At the DFT (PBEsol) level, TaPt [P4/nmm] (-1.5% biaxial strain in the (100) plane) shows a softest optical mode frequency at q = 0 (negative if unstable) of 114.5 1/cm.